First-principles data

| Formula | Case | Theory | Remark | Result |
|---|---|---|---|---|
| CNH/Ni(111) adsorption system | - | optB88-vdW//rev-vdW-DF2 | the same calculation in rev-vdW-DF2 missed its lab check | formation energy referenced to gas-phase CH$_4$, NH$_3$ and H$_2$ 1.56 eV |
| otherwise clean Si(001)-2×1, with one Ge atom just under the site | reaction PH2* → PH* + H* (decomposition of an adsorbed fragment; the group's H moves to a surface Si atom that is two bonds from its site, and its P atom bonds to a surface Si atom that is bonded to its site) at the two atoms of one dimer (Si-PH2 and Si-H), 2.36 nm² cell | r2SCAN+rVV10 | a bare dimer is flat rather than buckled in some state | H–Si distance for the bond formed in the reaction, in the product 1.49 Å; P–Si distance for the bond formed in the reaction, in the product 2.27 Å |